When the gas-phase dissociative electron attachment e⁻ + CuBr → Cu⁻ + Br is calculated with B2GP-PLYP-D3(BJ)//ωB97X-D3(BJ) (remark: not checked against measurements; includes a large, rough spin-orbit shift), the 0 K thermochemical threshold energy is 2.15 eV. When an O atom (neighbours In at 2.09 Å (which has 5 O), In at 2.11 Å (5 O), Ga at 2.14 Å (5 O), In at 2.19 Å (6 O); 3.52 Å from the defect) at interstitial H (charge -1; as H on metal; nearest metals In at 1.9 Å, In at 2.0 Å, Zn at 2.5 Å, Ga at 2.7 Å and Zn at 3.1 Å) in amorphous mixed oxide of indium, gallium and zinc in the atomic proportions 2:2:1 is calculated with r2SCAN ΔSCF (remark: not checked against measurements; a learned potential made the glass; usually not the lowest form at this charge; includes a lasting rearrangement of the glass; without the cell's charged background, about 0.2 eV higher per unit of positive charge), the oxygen 1s core-level binding energy minus its mean value in the film without defects is 0.05 eV. When oxygen vacancy near the a-HfO2/a-InGaZn4O7 interface (1.8 Å into the amorphous InGaZn4O7 from interface 1, total charge 0, reaction: the O vacancy + H2 → 2 H on its cations) is calculated with r2SCAN + transition-state theory with a kT/h prefactor (remark: one path at one site in one model; more than one step, with one saddle converged; not checked against measurements), the zero-point-corrected log10 of the reverse reaction rate in s⁻¹ at 125 °C is -1.4 and the zero-point-corrected log10 of the reverse reaction rate in s⁻¹ at 400 °C is 4.7. We ran DFT-r2SCAN on Mg-doped Σ7 (321)[-111] symmetric tilt grain boundary in fcc Cu (one Cu atom replaced by solute per 0.96 nm² of GB, 3.0 Å from the boundary plane) (remark: this method missed its lab check) and found that its energy of the segregated solute minus that of the solute on a substitutional site in bulk Cu is -0.16 eV. When a C atom (in C3H7O2; bonded to H, 2 O and C) of reacted EtCOOH (turned into C3H7O2 (with H from the slab, on Si)) on Si0.5Ge0.5(100)-(2×1), with one H on each dimer atom (coverage 0.82 per nm²) is calculated with HSE06 ΔSCF on r2SCAN+rVV10 geometries (remark: one random arrangement of the alloy; other products may be lower), the C 1s core ionization energy (relative to the vacuum level of the surface with no adsorbate, calibrated using one experimental peak) is 292.50 eV. When an O-for-P substitution (O_P) in zinc-blende indium phosphide (charge 0, spin 1/2, about Td symmetry, nucleus: P with 4 In at 2.56 to 2.57 Å, 8.32 Å from the atom with the most spin, mean of 12 alike) is calculated with DFT-HSE06 (remark: the isotropic part lacks core polarization), the ³¹P HFC Axx (principal value of smallest magnitude) is 22.3 MHz, the intermediate-magnitude principal value of the ³¹P hyperfine tensor is 22.4 MHz and the strongest principal phosphorus-31 hyperfine coupling is 27.4 MHz. When the reaction Mo(cht)(CO)3 → Mo(cht)(CO)2* + CO* (Mo(cht)(CO)3 = tricarbonyl(cycloheptatriene)molybdenum) at a full inhibitor layer of bis(dimethylamino)dimethylsilane (bound by SiMe2(NMe2)2 → SiC6H17N2* + ½ H2; 2.0 per nm²) on bare Mo(110) (1.54 nm² cell) is calculated with r2SCAN+rVV10 (remark: not checked against measurements; the inhibitors move aside, over an unknown barrier; the top may be a constrained point on the way into the layer), the ETS relative to the separated reactants is 0.32 eV and the ΔETS, inhibited minus uninhibited surface, each at its best site is 5.93 eV. We ran binary-encounter-Bethe (BEB) theory on Hartree-Fock orbitals with an ωB97M-V threshold on gaseous Si(NH2)3 (name: triamidosilicon) (remark: not checked against measurements) and found that its Maxwellian electron-impact ionization rate coefficient at Te = 2 eV is 7.7e-16 m³/s, its Maxwellian electron-impact ionization rate coefficient at Te = 3 eV is 3.9e-15 m³/s, its Maxwellian electron-impact ionization rate coefficient at Te = 5 eV is 1.9e-14 m³/s and its Maxwellian electron-impact ionization rate coefficient at Te = 10 eV is 8.2e-14 m³/s.